Q: What does DFT-HSE06 give for a C dangling bond back-bonded to three Si atoms near the interface of SiO₂ on the polar faces of 4H-SiC (model 3) (0.8 Å into the 4H-SiC from interface 2, the C face, (000-1), of 4H-SiC against SiO2, total charge +1, reaction: C-H + H in a bond of the channel → bare C + H2) (remark: one path at one site in one model; the bonds that change differ from those named; this method missed its lab check)?
A: The reactant-state energy relative to the isolated neutral dangling bond, a gas-phase H₂ molecule and a hole at the top of the 4H-SiC valence band is -1.91 eV, the E_‡ relative to the neutral dangling bond, gas-phase H₂ and a separate hole at the 4H-SiC VBM is 0.54 eV and the final-state energy referenced to the neutral dangling bond on its own, gaseous H₂ and a hole at the valence-band top of 4H-SiC is 0.31 eV.